Computed values

YPdSn (#62), r2SCAN-optimized geometry with lattice parameters b < a < c | PBEsol | average Fermi velocity 5.18 ×10⁵ m/s
monoclinic (P21/c) ZrO2 with Sn on 6.25% of the cation sites, stress-free, one quasi-random Zr30Sn2O64 cell | PBEsol (remark: not checked against measurements) | energy relative to the polar o-phase (Pca2_1) -47.5 meV per formula unit
the Σ5 (430)/(100)[001] asymmetric tilt grain boundary in CsCl-type IrAl | LAK + Landauer transport (remark: the same calculation in r2SCAN missed its lab check on pure metals' clean boundaries; may not be converged) | area-normalized resistance 9.15 fΩ m² | average reflection probability R for electrons incident from the (430) grain 71.9 % | average reflection probability R for electrons incident from the (100) grain 72.9 % | conductance per area from the Landauer formula 0.07912 ×10¹⁵ S/m²
B-Ta2O5, oxygen-site selenium, at the 8f Wyckoff position with 2 Ta nearest neighbors averaging 1.92 Å, under the most favorable growth conditions for the defect, Δμ_Se = -0.18 eV and Δμ_O = -3.35 eV with respect to the pure elements | r2SCAN with HSE06 band edges (remark: an unsure finite-size correction; not checked against measurements) | formation energy at the VBM for charge state +6 -11.44 eV | formation energy at the VBM for charge state +5 -9.36 eV
gas-phase reaction CH3CH2CH2CH2CH3 → CH3CH2CH2 + C2H5 | PBE0-D3(BJ) | reaction enthalpy at 298 K 354.4 kJ mol⁻¹ | entropy change of the reaction at 298 K and 1 bar 212 J/(mol K)
reaction Si2* → 2 Si* on Al-terminated RuAl(100) | harmonic transition-state theory on RPBE//rev-vdW-DF2 | log10 of the forward rate constant in s⁻¹ at 200 °C 3.0 | log10 of the forward rate constant in s⁻¹ at 300 °C 4.7 | log10 of the forward rate constant in s⁻¹ at 400 °C 5.8 | log10 k_b (s⁻¹ per site, unit coverages) at 300 °C 4.8
gas-phase dissociative ionization e⁻ + AlH(iBu) → AlH⁺ + iBu + 2 e⁻ | r2SCAN-D4//ωB97X-D3(BJ) (remark: not checked against measurements) | thermochemical threshold E_th(0 K) 9.93 eV
bare (111) face of copper, reaction Hf(NMe2)4 → C8H23HfN4* + H* (by C-H scission; Hf(NMe2)4 = tetrakis(dimethylamido)hafnium) at a full inhibitor layer of hexafluoroacetylacetone (enol) (bound by Hhfac → C5HO2F6* + ½ H2; 2.7 per nm²), 1.48 nm² supercell | rev-vdW-DF2//r2SCAN+rVV10 (remark: not checked against measurements; the inhibitors move aside, over an unknown barrier) | ΔE_TS (vs. separated reactants) 0.59 eV | ΔE‡ (from the adsorbed state) 1.09 eV | adsorbed-product state energy with respect to the isolated reactants 0.06 eV
gas-phase reaction Al(C2H5)2(dmap) → Al(dmap) + CH3CH2CH2CH3, dmap: 1-dimethylamino-2-propoxide | RPBE//PBE0-D3(BJ) (remark: not checked against measurements) | reaction enthalpy at 298 K 81.0 kJ mol⁻¹
Zn* on Rh(111) | RPBE//rev-vdW-DF2 (remark: the same calculation in rev-vdW-DF2 missed its lab check on binding energies) | free energy of adsorption with harmonic vibrational contributions at 200 °C and 10 Pa -0.24 eV | free energy of adsorption with harmonic vibrational contributions at 300 °C and 10 Pa -0.04 eV | free energy of adsorption with harmonic vibrational contributions at 400 °C and 10 Pa 0.16 eV
the reaction SiCl2OH* → SiCl2* + OH* on Si-terminated hexagonal MoSi2(10-11) | r2SCAN+rVV10//rev-vdW-DF2 (remark: not checked against measurements) | surface reaction energy ΔE, each adsorbate in its own cell -0.16 eV
hydroxylated monoclinic ZrO2(-111), with 4.5 bridging OH per nm², C atom (in C5H7O2; bonded to 3 H and C; one of 2 alike) of reacted acetylacetone (enol) (split into C5H7O2 (on Zr) and H (on O)), coverage 0.75 per nm² | r2SCAN on r2SCAN+rVV10 geometries (remark: other products may be lower) | net Bader charge of the carbon atom in the ground state -0.03 e | q_Bader(C) with the core hole (hole charge included) -1.15 e | ΔN_Bader of the adsorbate (core-hole state minus ground state, overestimates charge transfer) 0.14 | range of initial-state C 1s core-level shifts among like atoms (max − min) 0.11 eV
4H-SiC (P63mc), Cu on C's site, 4H polytype, quasi-cubic (k) C site, charge +3, Cu relaxed off the site, no free-carrier scattering, averaged over directions | PBEsol (partly with r2SCAN force constants) + T-matrix and Boltzmann transport (remark: the same calculation in r2SCAN missed its lab check on dopants that give free carriers; the defect's scattering is probably a little low; may not be converged in the phonon mesh; from a small supercell, whose images affect the defect strongly) | κ_lat(300 K) at a defect concentration of 1×10¹⁷ cm⁻³ 422 W/(m K) | lattice thermal conductivity at 300 K for a defect concentration of 1 × 10¹⁸ cm⁻³ 400 W/(m K) | lattice thermal conductivity at 300 K for a defect concentration of 1 × 10¹⁹ cm⁻³ 303 W/(m K) | phononic thermal conductivity at 300 K with 1 × 10²⁰ defects per cubic centimeter 134 W/(m K)
OH-terminated amorphous InGaZnO4 (6.9 OH nm⁻²), Cl atom (in ClMoO2; bonded to Mo; accepting an H bond from O) of the adsorbed product of the step O-H* + MoO2Cl2 → O-MoO2Cl* + HCl, coverage = 0.86/nm2 | r2SCAN ΔSCF on r2SCAN+rVV10 geometries (remark: not checked against measurements; one small patch, and a learned potential made the glass; the surface is metastable, as it has a lower form; the product may have lower forms) | Cl 2p3/2 binding energy shift relative to Cl bonded to Mo in gas-phase MoO2Cl2 -2.22 eV | initial-state part of BE(Cl 2p3/2) − BE(2p3/2 of Mo-bonded Cl in MoO2Cl2 gas) -1.15 eV | final-state term of ΔBE(Cl 2p3/2) vs. gas-phase MoO2Cl2 (reference Cl bonded to Mo) -1.07 eV
alpha-quartz SiO2 (#154), aluminum-hydrogen pair (Al(Si)–H(i)), charge 0, atom: Al with 4 O at 1.69 to 1.89 Å, part of the defect | PBEsol ΔSCF on r2SCAN geometries (remark: such values missed their lab check, which had only other elements) | Al 2p core-level binding energy shift relative to substitutional Al on the Si site in charge state -1 1.70 eV
gas-phase reaction BMe2(OEt) → BMe2(OH) + C2H4 | CCSD(T)//PBE0-D3(BJ) (remark: not checked against measurements) | reaction enthalpy at 298 K 53.9 kJ mol⁻¹
H-terminated Si(111), reaction SiHCl(g) + H* → SiH2Cl* (insertion in a surface bond) at a surface Si atom, 1.15 nm² supercell | r2SCAN+rVV10 | ΔZPE (adsorbed reactants → transition state) -0.01 eV | ZPE contribution to the barrier height measured from the separated reactants 0.04 eV | vibrational zero-point contribution to the adsorption energy ΔE_ads in the pre-reaction complex 0.05 eV | zero-point correction to the reaction energy (from the separated reactants to the product) 0.11 eV
adsorbed aluminum cluster of 4 atoms on clean monoclinic HfO2(-111), most stable flat-lying geometry | r2SCAN+rVV10 | d_min(Al-Al) in the cluster 2.53 Å | shortest adsorbate–O(surface) distance 1.80 Å | Σq_Bader over the cluster atoms 1.47 e | sum of the Hirshfeld spin moments of the cluster atoms 0.0 Bohr magnetons | metal–support adhesion energy of the whole cluster, with the free cluster held in its adsorbed shape (positive if bound) 5.65 eV
Ge(100) slab with Cl surface coverage of 12.5 atoms per square nanometre, built from the bare p(2×2) surface with buckled dimers, removal of one surface atom as GeCl2(g), 1.28 nm² surface cell | r2SCAN+rVV10 (remark: not checked against measurements; a rebuilt layer, which a real surface needn't reach; an upper bound) | ΔE_removal at the most favorable site found, with any ligands drawn from the surface 1.84 eV
hydroxyl-terminated α-Al2O3(0001) at a bridging OH coverage of 15.3 nm⁻², C atom (in C13H17HfO; bonded to H and 2 C; one of 3 alike) of the adsorbed product of the step O-H* + Hf(MeCp)2Me(OMe) → O-Hf(MeCp)2(OMe)* + CH4, coverage = 0.73/nm2 | r2SCAN ΔSCF on r2SCAN+rVV10 geometries (remark: its lab check passed, but had no case like this; the product may have lower forms) | C 1s XPS binding energy referred to the vacuum level of the surface before adsorption and calibrated to a single measured peak 287.12 eV
β-Ga2O3, oxygen-site arsenic, charge 0, spin 1/2, on the O site with 3 Ga at a mean 1.91 Å, about Cs symmetry, nucleus: As with 3 Ga at 2.26 to 2.34 Å, part of the defect and with the most spin | DD-PBE0 on HSE06 geometries (remark: this charge is never the stable one; the isotropic part lacks core polarization) | ⁷⁵As isotropic hyperfine coupling constant a_iso 264 MHz | ⁷⁵As dipolar hyperfine coupling A_dip (A∥ = A_iso + 2A_dip) 231 MHz
HfF4(100), ligand transfer F* + TiCl4 → Cl* + TiFCl3, which hands Cl to a top Hf atom (originally bonded to 6 F), 1.52 nm² cell | rev-vdW-DF2//r2SCAN+rVV10 (remark: r2SCAN+rVV10 missed its lab check on barriers; a higher saddle may lie on the way; a lower path may exist; the saddle may be that of another motion) | ΔE‡ relative to the adsorbed state 0.35 eV | apparent activation barrier relative to the separated reactants -0.25 eV | activation energy of the reverse reaction, measured from the adsorbed products 0.06 eV | highest overall barrier between any state and a later state, with the desorption step counted 0.64 eV
HfSiO4 (#141), antisite silicon on the hafnium sublattice, charge -1, C1 symmetry, atom: the defect's Si, with 3 O as neighbours | RPBE at r2SCAN's lattice | Einstein wavenumber ν̃_E in the stiffest direction with the remaining atoms held fixed 344 cm^-1
Br loss from Ta(NH3)Br3* to give Ta(NH3)Br2* and Br* on the N-terminated (10-11) facet of epsilon-TaN | harmonic transition-state theory on optB88-vdW//rev-vdW-DF2 (remark: the same calculation in rev-vdW-DF2 missed its lab check on barriers) | log10 of the forward rate constant in s⁻¹ at 200 °C 11.4 | log10 of the forward rate constant in s⁻¹ at 300 °C 11.7 | log10 of the forward rate constant in s⁻¹ at 400 °C 11.9 | log10 k_b (s⁻¹ per site, unit coverages) at 300 °C 6.9
gas-phase dissociation GeHMe → GeH + CH3 | B2GP-PLYP-D3(BJ)//ωB97X-D3(BJ) (remark: not checked against measurements) | bond dissociation energy (BDE) at 0 K 2.65 eV
amorphous Si3N4 surface with 4.3 NH2 nm⁻² and 4.3 NH nm⁻², reaction N-H* + Ru(cymene)(chd) → N-Ru(cymene)(chd·H)* (Ru(cymene)(chd) = (1,3-cyclohexadiene)(p-cymene)ruthenium) at a full inhibitor layer of acetic acid (bound by AcOH + NH2* → C2H3O2* + NH3; 4.3 per nm²), less one molecule per cell,, in-plane cell area 1.16 nm², pressure of the gas 10 Pa | transition-state theory on ωB97M-V//r2SCAN+rVV10 (remark: not checked against measurements; a spectator ligand has slipped on or left its metal; an unconfirmed saddle; its edge-sharing tetrahedra may be unusually reactive; one patch of a glass that a learned potential made; the slab has a lower form; with estimated vibrations) | Arrhenius activation energy at 250 °C, relative to the adsorbed state 2.56 eV | base-10 logarithm of the unimolecular rate constant from the adsorbed state in s⁻¹ at 250 °C -10.4 | log10 of the back-reaction rate constant in s⁻¹ at 250 °C 3.0 | log10 of the site-normalized forward reaction rate in s⁻¹ at 250 °C, treating the reaction as irreversible -14.1
single Ir adatom on clean GaN(10-10) | r2SCAN+rVV10 | distance to the closest N atom at the transition state for the easiest surface hop 1.88 Å | transition-state height above the clean surface's topmost atom, for the lowest-barrier hop 1.59 Å | Bader partial charge at the lowest-barrier hop's transition state -0.12 e | adatom spin moment magnitude (Hirshfeld) at the lowest-barrier hopping saddle point 0.90 Bohr magnetons
(100)-oriented TiO2/HfO2 superlattice in the rutile structure, P2 structure, 1/3 cation layers per period, no external stress, axes as in undistorted rutile | LDA (remark: not checked against measurements; undoped rutile TiO2 comes out much too soft) | average polar displacement of Ti along a 0.000 Å | average Ti polar off-centering along b 0.000 Å | average Ti polar off-centering along c 0.248 Å | ionic polarisation using formal charges 11.9 μC/cm2
amorphous phase of Hf2Si2O5N2, reaction Hf-O + H2O → Hf-OH + H-O of one molecule with one Hf-O bond, a single 1.96 Å bond, picked for its low product energy, between the attacked Hf (bound to 6 O) and the leaving O (bound to 2 Hf, bond angle 147°) | transition-state theory on r2SCAN+rVV10 (remark: not checked against measurements; a learned potential made the glass; other bonds change too; the search is unsure in glasses with a metal; the attacked bond doesn't fully break; no tunnelling or back reaction) | log₁₀ k (k in s⁻¹, from the reactant complex, 400 °C) 5.4 | log10 per-bond rate (s⁻¹, equilibrated with 1 bar of gas, 400 °C) 5.4 | log₁₀ k (k in s⁻¹, from the reactant complex, 900 °C) 8.6 | log10 per-bond rate (s⁻¹, equilibrated with 1 bar of gas, 900 °C) 7.9
SiHCl2* → SiCl2* + H* step on the Ni-terminated δ-Ni2Si(100) slab (axes b < a < c) | rev-vdW-DF2 (remark: not checked against measurements) | surface reaction energy ΔE, each adsorbate in its own cell 0.21 eV
third intermediate in the aqueous cleavage of the Si-O bond of Si(OSiH3)2(OH)-OSiH3 (a cluster model of SiO2) by water, 3 further explicit waters, in pure water, associative path; at this point: adduct | B3LYP-D4/C-PCM | r(Si–O_leaving) 2.017 Å
wurtzite GaN with Y on 33.3% of the cation sites, (0001) film at +3% biaxial strain, one quasi-random Ga32Y16N48 cell, uniform polarization reversal through the layered hexagonal structure | r2SCAN (remark: not checked against measurements) | transition-state energy for polarization switching, relative to the initial polar state 224.9 meV per formula unit | energy difference between the reversed and initial states at fixed dopant positions -0.2 meV per formula unit